First-principles data

wurtzite cadmium sulfide, biaxially strained by -0.8% in the (0001) plane
functional: GLLB-SC
calculated Eg: 2.31 eV
lab value: unstrained CdS (P63mc): band gap = 2.4 eV (295 K)